MACE-MPA-0 (machine-learned potential) predicts that Nb3Mo2Cu (Cmmm) has a bulk modulus B0 of 187 GPa. MACE-MPA-0 (machine-learned potential) gives InCuO (R-3m, #166) (remark: doubtful: it relaxed to a cell whose proportions differ from the given one's by over 8%) a bulk modulus B0 of 55 GPa. MACE-MPA-0 (machine-learned potential) predicts that CsCoS2 (R3m) (on the lattice of CsIrS2) has a bulk modulus B0 of 37 GPa. AM05 predicts that KHI2 (R-3m, #166) has a bulk modulus B0 of 6 GPa. r2SCAN gives LiYbMn2P2 (P-3m1) (remark: not the ground state; doubtful) a bulk modulus B0 of 122 GPa. MACE-MPA-0 (machine-learned potential) gives Nb2CuAl3 (R-3m) a bulk modulus B0 of 145 GPa. r2SCAN gives Cd3SbI3 (Pm-3m, #221) a bulk modulus B0 of 39 GPa. PET-OMAD-S (machine-learned potential) predicts that CaAl2Te4 (I422, #97) has a bulk modulus B0 of 29 GPa. r2SCAN gives FrCsMnF5 (Pmmm, #47) (lattice fixed to that of FrRbMnF5) a bulk modulus B0 of 32 GPa. PET-OMat-S (machine-learned potential) gives Ca6CTeCl6 (P4/mmm) a bulk modulus B0 of 33 GPa. PET-OMAD-S (machine-learned potential) predicts that Al2B2N3As (R3m, #160) has a bulk modulus B0 of 188 GPa. PET-OMAD-S (machine-learned potential) gives ordered Zn0.25Cd0.75Se0.25Te0.75 (R3m, #160) a bulk modulus B0 of 43 GPa. PET-OMAD-S (machine-learned potential) gives In5AlN3As3 (P3m1, #156) a bulk modulus B0 of 79 GPa. r2SCAN predicts that Ir7Sn (Fm-3m, #225) has a bulk modulus B0 of 330 GPa. MACE-MPA-0 (machine-learned potential) gives Na2ScTiO4 (P2/m, #10) a bulk modulus B0 of 111 GPa. MACE-MPA-0 (machine-learned potential) predicts that YZrSbO6 (P-31c) has a bulk modulus B0 of 131 GPa.